DFT results

When Gd2BiO4Cl (#99) is calculated with BEEF-vdW, the E_form is -2.69 eV per atom.

We ran r2SCAN on Ca2DySi3 (#63) and found that its E_form is -0.70 eV per atom.